DFT results

Task: estimate the HSE06 with spin–orbit coupling result for p-type carriers in Ag2TeS (space group Cmc2_1, no. 36).
Answer: highest power factor normalised by the relaxation time at 300 K 2.1 ×10¹⁰ W/(m K² s), highest power factor normalised by the relaxation time at 600 K 5.4 ×10¹⁰ W/(m K² s) and highest power factor normalised by the relaxation time at 900 K 9.9 ×10¹⁰ W/(m K² s)

Task: estimate the r2SCAN+U and HSE06 result for Sr2FeAuO6 (space group C2/m, no. 12).
Answer: high-frequency dielectric constant 7.67, ionic part of the relative permittivity 17.0, refr. index 2.77, birefringence δ 0.043, below-gap reflectance 0.220 and electronic polarisability 20.3 Å³ per formula unit

Task: estimate the r2SCAN+rVV10 result for AgCrTe2 (space group R3m, no. 160) (for T = 300 K).
Answer: frequency at 50% cumulative lattice thermal conductivity for 100 nm grains 29 cm^-1 and frequency at 90% cumulative lattice thermal conductivity for 100 nm grains 215 cm^-1

Task: estimate the r2SCAN meta-GGA result for GeSiO4 (space group I-4, no. 82).
Answer: valence band edge slope dE_v/dT at 300 K with fixed lattice parameters 0.85 meV/K, zero-point shift ΔE_VBM without lattice expansion 577 meV and valence band edge shift at 300 K (fixed lattice) 742 meV

Task: estimate the r2SCAN+rVV10 and r2SCAN result for GaAl4Sb5 (space group Imm2, no. 44) (remark: signs depend on the cell's orientation).
Answer: piezoelectric charge coefficient d15 -2.7 pC/N, piezoelectric charge coefficient d24 2.6 pC/N, piezoelectric charge coefficient d31 -1.3 pC/N, piezoelectric charge coefficient d32 1.3 pC/N and piezoelectric charge coefficient d33 0.0 pC/N

Task: estimate the r2SCAN meta-GGA result for GaAl2N3 (space group Cc, no. 9).
Answer: u_rms(Ga) along a at 298 K 0.056 angstrom, √⟨u_b²⟩ of Ga at 298 K 0.056 angstrom, root-mean-square displacement of gallium along the c axis at 298 K 0.057 angstrom, u_rms(Al) along a at 298 K 0.056 angstrom, √⟨u_b²⟩ of Al at 298 K 0.056 angstrom and root-mean-square displacement of aluminum along the c axis at 298 K 0.057 angstrom

Q: What does r2SCAN with spin–orbit coupling give for NbO2 (space group C2/m, no. 12) (remark: The undoped crystal's own electrons and holes change the coefficient by 10 μV/K or more up to 10²¹ per cm³ at 300 K, up to 10²¹ at 600 K and up to 10²¹ at 900 K, and the second set's often at heavier doping and lower temperature too. Those values, of which some even have their sign reversed, hang on the overlap, and on giving electrons and holes the same relaxation time. r2SCAN can close a real gap. HSE06 gives these bands a gap of 0.33 eV)?
A: The Seebeck coefficient S of the undoped material at 300 K is 1 μV K⁻¹, the Seebeck coefficient S of the undoped material at 600 K is -27 μV K⁻¹ and the Seebeck coefficient S of the undoped material at 900 K is -45 μV K⁻¹.

Task: estimate the r2SCAN meta-GGA result for LaTiNbO6 (space group C2, no. 5).
Answer: largest squared electromechanical coupling factor for thickness-shear vibration 0.3 %, largest effective transverse piezoelectric coefficient of a clamped film 0.19 C/m2 and maximum piezoelectric energy-harvesting figure of merit (FOM) 0.16 GPa

Task: estimate the r2SCAN+rVV10 result for Sc3AsTe3 (space group P2_1/m, no. 11).
Answer: phonon band centre 147 cm^-1, Debye characteristic temperature from the first moment of the phonon spectrum 283 K, widest gap in the phonon density of states 0 cm^-1, zero-point energy 27.4 meV atom⁻¹ and constant-volume specific heat (Cv, 298 K) 0.281 J/(g K)

Q: What does r2SCAN+U give for AgCoO2 (space group P6_3/mmc, no. 194) (for T = 300 K)?
A: The lattice heat conductivity is 80 W/m·K, the monoisotopic lattice thermal conductivity is 82 W/m·K, the κph with boundary scattering for 100 nm grains is 42 W/m·K, the thermal diffusivity of the lattice is 29 mm²/s, the constant-volume volumetric heat capacity ρc_v is 2.78 MJ/(m³ K) and the mode-heat-capacity-weighted average anharmonic linewidth as a percentage of frequency is 0.40.

Task: estimate the r2SCAN meta-GGA result for Cu2ZrTe2S (space group C2/m, no. 12).
Answer: Cu RMS displacement per axis at 298 K 0.115 angstrom, Zr RMS displacement per axis at 298 K 0.090 angstrom, Te RMS displacement per axis at 298 K 0.095 angstrom and S RMS displacement per axis at 298 K 0.099 angstrom

Q: What does r2SCAN+rVV10 give for spinel CuCr2Te4?
A: The enthalpy of formation is -0.39 eV/atom.

Q: What does r2SCAN+rVV10 give for δ-CsPbI3 (space group Pnma, no. 62)?
A: The u_rms(Cs) along a at 298 K is 0.184 angstrom, the √⟨u_b²⟩ of Cs at 298 K is 0.172 angstrom, the root-mean-square displacement of cesium along the c axis at 298 K is 0.174 angstrom, the u_rms(Pb) along a at 298 K is 0.161 angstrom, the √⟨u_b²⟩ of Pb at 298 K is 0.142 angstrom and the root-mean-square displacement of lead along the c axis at 298 K is 0.157 angstrom.

Q: What does r2SCAN with spin–orbit coupling give for conduction electrons in BaMgGe (space group P4/nmm, no. 129) (remark: The undoped crystal's own electrons and holes change the coefficient by 10 μV/K or more up to 10²⁰ per cm³ at 300 K, up to 10²⁰ at 600 K and up to 10²⁰ at 900 K, and the second set's often at heavier doping and lower temperature too. Those values, of which some even have their sign reversed, hang on the overlap, and on giving electrons and holes the same relaxation time. r2SCAN can close a real gap. HSE06 gives these bands no gap)?
A: The Seebeck coefficient at 900 K and a carrier concentration of 1e+18 cm⁻³ is 28 μV K⁻¹, the Seebeck coefficient at 900 K and a carrier concentration of 1e+19 cm⁻³ is 27 μV K⁻¹, the Seebeck coefficient at 900 K and a carrier concentration of 1e+20 cm⁻³ is 17 μV K⁻¹ and the Seebeck coefficient at 900 K and a carrier concentration of 1e+21 cm⁻³ is -57 μV K⁻¹.

Q: What does DFT (PBEsol) give for Sr3MnN3 (space group P6_3/m, no. 176)?
A: The resistivity at 300 K with current parallel to a is 1000 micro-ohm cm and the c-axis resistivity at 300 K is 72 micro-ohm cm.

Task: estimate the r2SCAN meta-GGA result for K2Zn2Be2Si3O11 (space group Imma, no. 74).
Answer: mean K on-site force constant 44 N/m, mean Zn on-site force constant 185 N/m, mean Be on-site force constant 251 N/m, mean Si on-site force constant 766 N/m and mean O on-site force constant 327 N/m

Q: What does r2SCAN+rVV10 give for PdS2 (space group C2/m, no. 12) (for T = 600 K)?
A: The lattice thermal conductivity κL in the a direction is 0.58 W/m·K, the b-axis lattice thermal conductivity is 15 W/m·K and the phonon thermal conductivity parallel to c is 6.2 W/m·K.

Q: What does r2SCAN meta-GGA give for CsSbClF3 (space group I-42m)?
A: The frequency of the most intense IR-active phonon is 459 cm^-1, the intensity of the strongest IR band is 623 km/mol, the total intensity of the IR-active modes is 1604 km/mol and the highest longitudinal-optic (LO) polar mode frequency is 573 cm^-1.

Task: estimate the r2SCAN+U result for ZrMoO4 (space group C2/m, no. 12).
Answer: Zr-projected mean phonon frequency 207 cm^-1, Mo-projected mean phonon frequency 238 cm^-1 and O-projected mean phonon frequency 431 cm^-1

Task: estimate the r2SCAN with spin–orbit coupling result for La5Pb3P (space group P6_3/mcm, no. 193) (remark: The undoped crystal's own electrons and holes change the coefficient by 10 μV/K or more up to 10²⁰ per cm³ at 300 K, up to 10²¹ at 600 K and up to 10²¹ at 900 K, and the second set's often at heavier doping and lower temperature too. Those values, of which some even have their sign reversed, hang on the gap, and on giving electrons and holes the same relaxation time. r2SCAN can close a real gap. HSE06 gives these bands no gap).
Answer: Seebeck tensor component Saa at 300 K without doping -108 μV K⁻¹, Seebeck tensor component Saa at 600 K without doping -87 μV K⁻¹, Seebeck tensor component Saa at 900 K without doping -75 μV K⁻¹, undoped c-axis Seebeck coefficient at 300 K 53 μV K⁻¹, undoped c-axis Seebeck coefficient at 600 K 25 μV K⁻¹ and undoped c-axis Seebeck coefficient at 900 K 1 μV K⁻¹

Q: What does HSE06 with spin–orbit coupling give for In3AsP2 (space group Cc)?
A: The S_undoped(600 K) with DOS scattering is -840 μV K⁻¹ and the S_undoped(900 K) with DOS scattering is -548 μV K⁻¹.

Q: What does HSE06 with spin–orbit coupling give for electrons in CaBi3O6 (space group R-3)?
A: The Seebeck coefficient at 300 K and a carrier concentration of 1e+18 cm⁻³ is 8 μV K⁻¹, the Seebeck coefficient at 300 K and a carrier concentration of 1e+19 cm⁻³ is 8 μV K⁻¹, the Seebeck coefficient at 300 K and a carrier concentration of 1e+20 cm⁻³ is 9 μV K⁻¹ and the Seebeck coefficient at 300 K and a carrier concentration of 1e+21 cm⁻³ is 12 μV K⁻¹.

Q: What does r2SCAN meta-GGA give for KHoW2O8 (space group C2/c)?
A: The highest lattice vibrational frequency is 950 cm^-1, the highest LO phonon frequency at Γ is 946 cm^-1, the phonon band centre is 368 cm^-1, the Debye characteristic temperature from the first moment of the phonon spectrum is 705 K, the widest gap in the phonon density of states is 70 cm^-1 and the zero-point energy is 68.4 meV atom⁻¹.

Task: estimate the r2SCAN meta-GGA result for Ca2BiO2(AsO4) (space group Cmc21).
Answer: highest lattice vibrational frequency 854 cm^-1, highest LO phonon frequency at Γ 854 cm^-1, phonon band centre 337 cm^-1, Debye characteristic temperature from the first moment of the phonon spectrum 646 K, widest gap in the phonon density of states 194 cm^-1 and zero-point energy 62.7 meV atom⁻¹